Compound & Symmetry & Case & Functional & Remark & Result \\
\hline
monoclinic hafnium oxide & - & (S_O + Sr_Hf) complex, charge -1, spin 1/2, on the O site with 3 Hf at a mean 2.08 Å, about C1 symmetry, nucleus: O with 3 Hf at 2.09 to 2.15 Å, 2.56 Å from the atom with the most spin & r2SCAN on HSE06 geometries & this charge is never the stable one & Voronoi spin population of the atom 0.042 electrons \\
4H-silicon carbide & - & Ir_Si, 4H polytype, charge 0, spin 1/2, on the hexagonal site of Si, about Cs symmetry, nucleus: Si with 4 C at 1.88 to 1.89 Å, 3.11 Å from the atom with the most spin & PBEsol on HSE06 geometries & - & Voronoi spin population of the atom 0.023 electrons \\
zircon (ZrSiO4) & - & (F_O + Y_Zr) complex, charge +1, spin 1/2, about C1 symmetry, nucleus: O with 1 Si at 1.66 Å and 2 Zr at 2.23 to 2.28 Å, 2.44 Å from the atom with the most spin & r2SCAN on HSE06 geometries & - & Voronoi spin population of the atom 0.276 electrons \\
Ge (germanium) & - & Ta_Ge, at the measured lattice, charge -1, spin 1, about Td symmetry, nucleus: Ge with 4 Ge at 2.44 to 2.45 Å, 6.19 Å from the atom with the most spin, mean of 12 alike & HSE06 & - & Voronoi spin population of the atom 0.004 electrons; p-orbital spin population in the atom's PAW sphere 0.001 electrons \\
Si (silicon) & - & (Au_Si + S_Si) complex, charge 0, spin 1/2, about Cs symmetry, nucleus: Si with 4 Si at 2.36 to 2.37 Å, 5.91 Å from the atom with the most spin, mean of 2 alike & r2SCAN on HSE06 geometries & - & Voronoi spin population of the atom 0.037 electrons \\
GaP (gallium phosphide) & - & Ru_Ga, charge -1, spin 1, about C3v symmetry, nucleus: Ru with 4 P at 2.27 to 2.32 Å, part of the defect and with the most spin & HSE06 & the ground state is unsure & Voronoi spin population of the atom 1.142 electrons; s-orbital spin population in the atom's PAW sphere 0.004 electrons; p-orbital spin population in the atom's PAW sphere 0.046 electrons; d-projected spin magnetization within the atom's PAW sphere 0.873 electrons; f-orbital spin population in the atom's PAW sphere -0.001 electrons \\
beta-silicon nitride & P6_3/m, no. 176 & (C_N + Si_N) complex, charge -1, spin 1/2, on the N site with 3 Si at a mean 1.73 Å and the N site with 3 Si at a mean 1.73 Å, about C1 symmetry, nucleus: Si with 3 N at 1.74 to 1.79 Å and 1 C at 1.86 Å, 2.79 Å from the atom with the most spin & PBEsol on HSE06 geometries & this charge is never the stable one & Voronoi spin population of the atom 0.067 electrons \\
HfZrO4 (HZO) & Pc, no. 7 & (N_O + W_Hf) complex, polar orthorhombic phase, Hf and Zr in alternate (001) planes, charge -1, spin 1, on the O site with 2 Hf and 2 Zr at a mean 2.19 Å, about C1 symmetry, nucleus: Hf with 6 O at 2.06 to 2.24 Å and 1 N at 2.19 Å, 3.42 Å from the atom with the most spin & PBEsol on HSE06 geometries & - & Voronoi spin population of the atom 0.014 electrons \\
MgO (magnesium oxide) & - & Zr_Mg, charge +1, spin 1/2, about D4h symmetry, nucleus: Zr with 6 O at 2.10 to 2.18 Å, part of the defect and with the most spin & DD-PBE0 on HSE06 geometries & - & Voronoi spin population of the atom 0.695 electrons \\
rutile SnO2 & P42/mnm & Os on Sn's site, charge +3, spin 1/2, about D2h symmetry, nucleus: Os with 6 O at 1.85 to 1.89 Å, part of the defect and with the most spin & DD-PBE0 on HSE06 geometries & - & Voronoi spin population of the atom 0.672 electrons \\
hexagonal La2O3 & P-3m1 & Co on La's site, charge -1, spin 3/2, about C3v symmetry, nucleus: La with 7 O at 2.33 to 2.81 Å, 3.3 Å from the atom with the most spin, mean of 3 alike & DD-PBE0 on HSE06 geometries & - & Voronoi spin population of the atom 0.000 electrons \\
cubic yttrium oxide & Ia-3, no. 206 & Cu_Y, charge 0, spin 1, on the Y site with 6 O at a mean 2.28 Å, about S6 symmetry, nucleus: Y with 6 O at 2.25 to 2.32 Å, 3.44 Å from the atom with the most spin, mean of 6 alike & PBEsol on HSE06 geometries & - & Voronoi spin population of the atom 0.000 electrons \\
zinc-blende SiGe & - & (Sn_Ge + V_Si) complex, an ordered alloy, charge 0, spin 1, about C3v symmetry, nucleus: Ge with 3 Si at 2.40 to 2.45 Å, with the most spin, mean of 3 alike & r2SCAN on HSE06 geometries & the ground state is unsure; probably depends on the cell's size & Voronoi spin population of the atom 0.238 electrons \\
monoclinic ZrO2 & P21/c & Ga on Zr's site, charge 0, spin 1/2, about C1 symmetry, nucleus: Zr with 7 O at 2.03 to 2.28 Å, 2.28 Å from the atom with the most spin & PBEsol on HSE06 geometries & a lower, rearranged state exists & Voronoi spin population of the atom -0.011 electrons \\
InP (indium phosphide) & - & (C_P + P_In) complex, charge 0, spin 1/2, about Cs symmetry, nucleus: P with 1 P at 2.37 Å and 3 In at 2.60 to 2.67 Å, 3.8 Å from the atom with the most spin, mean of 2 alike & DD-PBE0 on HSE06 geometries & - & Voronoi spin population of the atom 0.083 electrons \\
α-alumina & - & (Hf_Al + Hf_Al) complex, charge -1, spin 1/2, about Ci symmetry, nucleus: Hf with 6 O at 2.07 to 2.21 Å, part of the defect and with the most spin, mean of 2 alike & HSE06 & - & Voronoi spin population of the atom 0.314 electrons; s-orbital spin population in the atom's PAW sphere 0.003 electrons; p-orbital spin population in the atom's PAW sphere 0.004 electrons; d-projected spin magnetization within the atom's PAW sphere 0.271 electrons \\
zircon-type hafnium silicate & - & (N_O + N_O) complex, charge +1, spin 1/2, about C1 symmetry, nucleus: Si with 3 O at 1.62 Å and 1 N at 1.76 Å, 2.56 Å from the atom with the most spin & PBEsol on HSE06 geometries & a lower, rearranged state exists & Voronoi spin population of the atom 0.025 electrons \\
GaAs (gallium arsenide) & - & Mn_Ga, charge 0, spin 2, about C3v symmetry, nucleus: Ga with 4 As at 2.44 to 2.46 Å, 4.01 Å from the atom with the most spin, mean of 3 alike & r2SCAN on HSE06 geometries & - & Voronoi spin population of the atom 0.010 electrons \\
β-gallium oxide & C2/m, no. 12 & (Cl_O + Li_Ga) complex, charge 0, spin 1/2, on the Ga site with 4 O at a mean 1.84 Å and the O site with 3 Ga at a mean 1.91 Å, about C1 symmetry, nucleus: Ga with 4 O at 1.83 to 1.86 Å, 3.22 Å from the atom with the most spin & r2SCAN on HSE06 geometries & - & Voronoi spin population of the atom -0.003 electrons \\
cubic diamond (carbon) & - & Ti_C, charge +1, spin 1/2, about C1 symmetry, nucleus: C with 4 C at 1.52 to 1.55 Å, 3.86 Å from the atom with the most spin, the higher in isotropic coupling's size of 2 such & r2SCAN on HSE06 geometries & - & Voronoi spin population of the atom 0.025 electrons \\
wurtzite AlN & P63mc & Hf on Al's site next to Sc on Al's site, charge 0, spin 1/2, about C1 symmetry, nucleus: Hf with 4 N at 2.02 to 2.09 Å, part of the defect, 3.02 Å from the atom with the most spin & PBEsol on HSE06 geometries & - & Voronoi spin population of the atom 0.248 electrons \\
bixbyite indium oxide & - & Cd_In, charge 0, spin 1/2, on the In site with 6 O at a mean 2.19 Å, about C2 symmetry, nucleus: In with 6 O at 2.14 to 2.23 Å, 4.33 Å from the atom with the most spin, mean of 2 alike & r2SCAN on HSE06 geometries & - & Voronoi spin population of the atom -0.002 electrons \\